{"formula": "ScGa2MoO6", "sg": "C2/c", "xc": "r²SCAN+U", "electron effective mass [m₀]": 0.47}
{"formula": "Ba6 Ga3 O1", "sg": "P21, monoclinic", "xc": "r2SCAN", "average QTAIM atomic volume of Ba [Å^3]": 36.4, "average QTAIM atomic volume of Ga [Å^3]": 51.3, "average QTAIM atomic volume of O [Å^3]": 18.8}
{"formula": "Hf1 Ir2 Mg1", "sg": "Fm-3m, cubic", "xc": "r2SCAN", "N(E_F) with SOC [per eV per atom]": 0.05, "spin-orbit-corrected cohesive energy E_coh [eV per atom]": 6.03}
{"formula": "Cl8 Cs2 Th1", "sg": "C2/m, monoclinic", "xc": "r²SCAN+rVV10", "hole mass along the b-axis [m₀]": 3.8, "hole eff. mass (17° from bc-plane normal) [m₀]": 4.3, "hole effective mass m_h* at 17° from [001] [m₀]": 9.3}
{"formula": "Al2 Mg1 Sr1 Zn1", "sg": "Imm2, orthorhombic", "xc": "r2SCAN", "interband contribution to ε_2 at 0.5 eV": 33, "interband contribution to ε_2 at 0.75 eV": 17, "interband contribution to ε_2 at 1 eV": 14, "interband contribution to ε_2 at 1.25 eV": 18, "interband contribution to ε_2 at 1.5 eV": 19, "interband contribution to ε_2 at 2 eV": 28}
{"formula": "C3 Ca4 N2 Ni3", "sg": "C2/m, monoclinic", "xc": "r2SCAN", "interband contribution to ε_2 at 3 eV": 5.8, "interband contribution to ε_2 at 5 eV": 3.8}
{"formula": "Mg6 Pd1 Zn1", "sg": "I4/mmm, tetragonal", "xc": "r2SCAN", "Pd 4d partial density of states at the Fermi level per eV per Pd atom": 0.12, "Zn 3d partial density of states at the Fermi level per eV per Zn atom": 0.004}
{"formula": "C12H8Br2N2O2Ru", "sg": "Pc, monoclinic", "xc": "r²SCAN+rVV10", "electric field gradient (EFG) V_zz at ruthenium nuclei [×10²¹ V/m²]": 12.4, "EFG asymmetry (Ru)": 0.15, "magnitude of C_Q(Ru) [MHz]": 138, "max. NQR freq. (Ru) [MHz]": 41.2}
{"formula": "Hf4IrCu", "sg": "Cmmm", "xc": "r2SCAN", "bulk resistivity times mean free path along the axis where the product is largest [×10⁻¹⁶ Ω m²]": 22.7}
{"formula": "Ag3InCl2F6", "sg": "C2/m", "xc": "r2SCAN", "magnetization M [μ_B/atom]": 0.00}
{"formula": "Cr1 Cs2 H6 K1", "sg": "Fm-3m, cubic", "xc": "r2SCAN", "mean atomic volume [A^3/atom]": 17.8}
{"formula": "O6 Sc4 Sr1", "sg": "Cmcm, orthorhombic", "xc": "r2SCAN", "Sc 3d orbital occupancy per atom": 1.5, "mean energy of the filled scandium 3d states measured from the Fermi level [eV]": -5.04, "O 2p orbital occupancy per atom": 5.0, "mean energy of the filled oxygen 2p states measured from the Fermi level [eV]": -6.34}
{"formula": "As4 Ca3 Cu2 Mn2", "sg": "P-3m1, trigonal", "xc": "r2SCAN", "modulus of rigidity (G) [GPa]": 44.9, "Young modulus [GPa]": 110, "ν": 0.22, "mass density [g/cc]": 4.82, "hydrostatic bulk modulus [GPa]": 64.0, "A_U": 0.16}
{"formula": "B6 Co2 Dy5", "sg": "R-3m, rhombohedral", "xc": "r2SCAN", "C11 [GPa]": 267, "C12 [GPa]": 41.4, "C13 [GPa]": 52.3, "C33 [GPa]": 152, "C44 [GPa]": 57.4, "C14 [GPa]": 0.7}
{"formula": "Gd2 I5", "sg": "P21/m, monoclinic", "xc": "r²SCAN+rVV10", "Gd 5d orbital occupancy per atom": 2.0, "Gd 4f orbital occupancy per atom": 7.0, "occupied Gd 4f band center relative to the valence band maximum [eV]": -6.53, "I 5p orbital occupancy per atom": 5.2, "occupied I 5p band center relative to the valence band maximum [eV]": -3.76}
{"formula": "As2 Cs1 O8 Ru1", "sg": "P-3, trigonal", "xc": "r2SCAN", "ΔE_hull [meV per atom]": 23, "energy of cohesion [eV per atom]": 4.31, "mass density [g/cc]": 4.24}
{"formula": "Ba5 Br5 P1", "sg": "C2/m, monoclinic", "xc": "r²SCAN+rVV10", "mean atomic volume [A^3/atom]": 37.9}
{"formula": "CaPtCu", "sg": "Imma", "xc": "r2SCAN", "interband contribution to ε_2 at 0.5 eV": 23, "interband contribution to ε_2 at 0.75 eV": 41, "interband contribution to ε_2 at 1 eV": 51, "interband contribution to ε_2 at 1.25 eV": 38, "interband contribution to ε_2 at 1.5 eV": 26, "interband contribution to ε_2 at 2 eV": 16}
{"formula": "Pd2 Pt1 Y3", "sg": "P21/m, monoclinic", "xc": "r2SCAN", "interband contribution to ε_2 at 3 eV": 10, "interband contribution to ε_2 at 5 eV": 7.0}
{"formula": "Al2 Zn17", "sg": "R-3m, rhombohedral", "xc": "r2SCAN", "interband contribution to ε_2 at 0.5 eV": 224, "interband contribution to ε_2 at 0.75 eV": 122, "interband contribution to ε_2 at 1 eV": 74, "interband contribution to ε_2 at 1.25 eV": 49, "interband contribution to ε_2 at 1.5 eV": 42, "interband contribution to ε_2 at 2 eV": 26}
{"formula": "Mg4 Zn3", "sg": "I4/mmm, tetragonal", "xc": "r2SCAN", "closest Zn–Zn contact distance [Å]": 2.63, "minimum Mg–Zn interatomic distance [Å]": 2.83}
{"formula": "Co1 F4 K1", "sg": "Cmcm, orthorhombic", "xc": "HSE06", "calculated energy gap [eV]": 4.36}
{"formula": "Sr3PdGa3", "sg": "C2/m", "xc": "r2SCAN", "ΔH_f [eV per atom]": -0.55}
{"formula": "I1 K1 N1", "sg": "P21/c, monoclinic", "xc": "r²SCAN+rVV10", "ΔH_f [eV per atom]": -1.10}
{"formula": "Mn2 Na6 O15 V4", "sg": "P2/c, monoclinic", "xc": "r²SCAN+U", "electron effective mass [m₀]": 19.00}
{"formula": "Mn1 Sb2 Sc6", "sg": "P-62m, hexagonal", "xc": "r2SCAN", "absorptive part ε_2 of the interband dielectric function averaged from 800 to 2500 nm": 28}
{"formula": "C14H8Br2S2", "sg": "C2/c, monoclinic", "xc": "r²SCAN + spin-orbit coupling", "valence-band spin-splitting energy [meV]": 0.00, "valence-band spin-splitting coefficient α [eV Å]": 0.00, "spin splitting Δ_CB [meV]": 0.00, "spin-splitting parameter α of the conduction band [eV Å]": 0.00}
{"formula": "Al1 Pd4 Sr2 Zn3", "sg": "P-4m2, tetragonal", "xc": "r2SCAN", "⟨q_Bader⟩(Sr) [e]": 1.40, "⟨q_Bader⟩(Pd) [e]": -1.13, "⟨q_Bader⟩(Zn) [e]": 0.11, "⟨q_Bader⟩(Al) [e]": 1.39}
{"formula": "Fe1 K1 N1 O7 P1", "sg": "P-1, triclinic", "xc": "r²SCAN+U", "antiferromagnetic ordering temperature [K]": 12, "T_ord (mean field) [K]": 42, "Weiss temperature [K]": -57, "bandwidth of the spin-wave dispersion [meV]": 4.6, "spin-wave velocity v_sw (maximum) [km s⁻¹]": 2.9, "min. magnon speed [km s⁻¹]": 0.33}
{"formula": "Co1 La2 Ni1 O6", "sg": "P21/c, monoclinic", "xc": "r²SCAN+U", "pressure derivative of the band gap [meV/GPa]": 2.1, "calculated band gap volume deformation potential [eV]": -0.35, "calculated volume deformation potential of the minimum direct band gap [eV]": -1.70, "logarithmic derivative of the magnetic moment with respect to volume": 0.73, "hydrostatic bulk modulus [GPa]": 167}
{"formula": "Ca1 La3 Rh2 Si6", "sg": "P6/mmm, hexagonal", "xc": "r2SCAN", "mean atomic volume [A^3/atom]": 21.4}
{"formula": "Co2(AsO4)(OH) (cobalt(II) arsenate hydroxide)", "sg": "Pnnm, orthorhombic", "xc": "r²SCAN+U", "As 4p orbital occupancy per atom": 1.2, "occupied As 4p band center relative to the valence band maximum [eV]": -6.02, "O 2p orbital occupancy per atom": 5.1, "occupied O 2p band center relative to the valence band maximum [eV]": -3.92}